Calculated properties

Formula; Space group; System; Functional; Work function φ [eV]
Sr3Al10Si2; I4/mmm, no. 139; (101)-oriented surface; DFT-r2SCAN; 3.47
AcIr2Si2; P2_1/c, no. 14; (013)-oriented surface; DFT-r2SCAN; 4.00
Ti2Os; I4/mmm; (103) surface; DFT-r2SCAN; 4.62
HfW2B3; Cmcm, no. 63; (041)-oriented surface; DFT-r2SCAN; 4.19